Simulation summary

Within GW (G₀W₀@PBE), BaTiO3 in Amm2 (-1.5% biaxial strain in the (010) plane) is found to have a theoretical band-gap energy of 3.6 eV. As measured, unstrained BaTiO3 (P4mm) has a band gap of 3.4 eV (bulk).
Mg2STe in P4/mmm was studied in GW (G₀W₀@PBE), where its theoretical band-gap energy equals 1.9 eV.
WMoTe₄ in C2/m was studied in LDA, where its theoretical band-gap energy equals 0.8 eV.
Within PBEsol, SiGe in P6̄m2 (biaxial ε_∥ = -1.5%, (101̄0) plane) (remark: doubtful: the gap is so narrow that the bands may be crossed or inverted) is found to have a theoretical band-gap energy of 0.0 eV. Experimentally, Si0.5Ge0.5 (alloy, amorphous) has an optical gap of 1.45 eV (film, hydrogenated a-Si,Ge:H, about 50 at.% Ge, glow discharge, Tauc plot).